Calculated properties

Calculations on Na2H2S [I4/mmm] with HSE06 hybrid DFT yield a calculated minimum direct band gap of 4.85 eV and a calculated Eg (with SOC) of 4.77 eV.
With HSE06 hybrid DFT, we obtain for Gd₂Zr₂O₇ [C2/m, no. 12] a calculated minimum direct band gap of 5.88 eV.
Calculations on BaGaAlSe₄ [P4/nbm, no. 125] with HSE06 hybrid DFT yield a calculated minimum direct band gap of 3.20 eV, a calculated Eg (with SOC) of 2.71 eV and a calculated smallest same-k valence-to-conduction gap with SOC of 3.04 eV.
With HSE06 hybrid DFT, we obtain for Ti₂Fe₃As₂ [R3m, no. 160] a calculated minimum direct band gap of 1.83 eV and a calculated Eg (with SOC) of 1.73 eV.
Calculations on BaSnBr₆ [C2/m, no. 12] with HSE06 hybrid DFT yield a calculated minimum direct band gap of 1.80 eV, a calculated Eg (with SOC) of 1.81 eV and a calculated smallest same-k valence-to-conduction gap with SOC of 1.81 eV.
With HSE06 hybrid DFT, we obtain for KO₄H₄F [Pbca, no. 61] a calculated minimum direct band gap of 6.97 eV and a calculated Eg (with SOC) of 6.97 eV.
With HSE06 hybrid DFT, we obtain for Cu₂Au₂Se₇ [P1̄, no. 2] a calculated minimum direct band gap of 1.11 eV, a calculated Eg (with SOC) of 0.81 eV and a calculated smallest same-k valence-to-conduction gap with SOC of 1.13 eV.
Calculations on YbAcS₃ [Cmcm, no. 63] with HSE06 hybrid DFT yield a calculated minimum direct band gap of 1.84 eV.
Calculations on palmierite-type Ba₃Nb₂O₈ with HSE06 hybrid DFT yield a calculated minimum direct band gap of 6.23 eV and a calculated Eg (with SOC) of 6.14 eV.
Calculations on LiLaS2 [P21/c] with HSE06 hybrid DFT yield a calculated minimum direct band gap of 3.27 eV and a calculated Eg (with SOC) of 2.80 eV.
With HSE06 hybrid DFT, we obtain for Mg(ClO₄)₂ [P2₁/c, no. 14] a calculated minimum direct band gap of 7.91 eV and a calculated Eg (with SOC) of 7.87 eV.
Calculations on NaAgMoCl₆ [P3̄1c, no. 163] with HSE06 hybrid DFT yield a calculated minimum direct band gap of 1.31 eV.
Calculations on C8H12ClCu [P-1] with HSE06 hybrid DFT yield a calculated minimum direct band gap of 5.26 eV and a calculated Eg (with SOC) of 5.22 eV.
Calculations on K4SiSe4 [P42/nmc] with HSE06 hybrid DFT yield a calculated minimum direct band gap of 3.25 eV and a calculated Eg (with SOC) of 3.22 eV.
With HSE06 hybrid DFT, we obtain for K₂TaF₆ [P4₂/mnm, no. 136] a calculated minimum direct band gap of 2.05 eV.
With HSE06 hybrid DFT, we obtain for K₆FeCl₈ [Immm, no. 71] a calculated minimum direct band gap of 3.92 eV.
With HSE06 hybrid DFT, we obtain for GdYSe2F2 [P4mm] a calculated minimum direct band gap of 1.83 eV.
With HSE06 hybrid DFT, we obtain for Ba₄Sb₄Se₁₁ [Pnnm, no. 58] a calculated minimum direct band gap of 1.70 eV, a calculated Eg (with SOC) of 1.63 eV and a calculated smallest same-k valence-to-conduction gap with SOC of 1.63 eV.
With HSE06 hybrid DFT, we obtain for SrSbO₂Br [Cmcm, no. 63] a calculated minimum direct band gap of 4.09 eV, a calculated Eg (with SOC) of 3.92 eV and a calculated smallest same-k valence-to-conduction gap with SOC of 4.07 eV.
Calculations on LiMgPtO₄ [Imma, no. 74] with HSE06 hybrid DFT yield a calculated minimum direct band gap of 0.68 eV.
With HSE06 hybrid DFT, we obtain for Tl₂PbRh₂O₆ [C2/m, no. 12] a calculated minimum direct band gap of 1.79 eV, a calculated Eg (with SOC) of 1.69 eV and a calculated smallest same-k valence-to-conduction gap with SOC of 1.76 eV.
Calculations on Ho₅Tc₂O₁₂ [C2/m, no. 12] with HSE06 hybrid DFT (remark: 4f levels left out) yield a calculated minimum direct band gap of 1.32 eV.
With HSE06 hybrid DFT, we obtain for CaCuO₂ [P2₁/m, no. 11] a calculated minimum direct band gap of 3.19 eV.
Calculations on Au2CdAt4 [I-42m] with r2SCAN+rVV10 yield a calculated minimum direct band gap of 0.34 eV and a calculated Eg (with SOC) of 0.00 eV.